Within r2SCAN+rVV10, the etch step (*O)3Si(OH) + HF(g) + H2O(g) → (*O)2SiF(OH) + *OH + H2O(g) (HF breaking the Si-O back bond, with H2O as the proton's relay) on amorphous SiO2 with 4.1 OH per nm² (at a site where one Si atom starts bonded to O at 1.60, O at 1.63, O at 1.64, O at 1.64 Å, 1.45 nm² cell) (remark: not checked against measurements; one patch of a glass that a learned potential made; one site of one small amorphous model; the surface is metastable, as it has a lower form) is found to have a total co-adsorption energy of the two molecules in the initial state, negative for binding of -1.45 eV, an energy change of reaction, separated reactants to products after desorption of 0.01 eV, a most favorable ΔE_r among the sites examined, with reactants and products both at infinite separation of -1.68 eV and a ΔE_rxn (separated reactants → adsorbed products, before desorption) of -0.72 eV.